Compound & Symmetry & System & Method & Remark & Result & lab value \\
\hline
bcc Ta & - & - & DFT-PBEsol & - & cell length a 3.281 Å; calculated density 17.02 g/cm3; average nearest-neighbor distance 2.841 Å & a = 3.3 Å (cubic), density = 16.6 g/cm³ (bulk) \\
GaBN2 & P-62m & - & HSE06@PBE & - & computed lowest direct bandgap 3.636 eV & - \\
RuIrNiSi6 & I4mm & at 4.5 GPa & DFT (LDA) & - & DOS near E$_F$ (about ±0.2 eV) 0.407 states/eV per atom & - \\
trigonal P2 Pb1 Si1 & P3m1, #156 & - & DFT-PBE & doubtful: the gap is so narrow that the bands may be inverted & reciprocal of the direction-averaged inverse hole effective mass 0.439 mₑ & - \\